DFT results

compound	space group	functional	remark	heat of formation [eV/atom]
RbSrSb	P4/nmm	PET-OMat-S+D3(BJ) (machine-learned potential)	-	-0.75
La4CuZn	P4/mmm	WC	doubtful: it includes the strain energy of another functional's geometry	-0.03
ordered AgInS0.5Te0.5Se	C2	r2SCAN	-	-0.50
YPd2Ge2	I4/mmm	optB88-vdW	doubtful: it includes the strain energy of another functional's geometry	-0.74